## substitutional boron on an titanium site in a-Ti38B25N37, mean of the per-site values
r2SCAN meta-GGA results
remark: not checked against measurements; a learned potential made the glass; some hops don't start from their lowest state; sites were chosen for an easy hop of the host's atom
jump barrier into an adjacent titanium vacancy: 0.82 eV

## substitutional palladium on an titanium site in a-Ti38B25N37, mean of the per-site values
PBEsol on r2SCAN geometries results
remark: not checked against measurements; a learned potential made the glass; sites were chosen for an easy hop of the host's atom
jump barrier into an adjacent titanium vacancy: 0.79 eV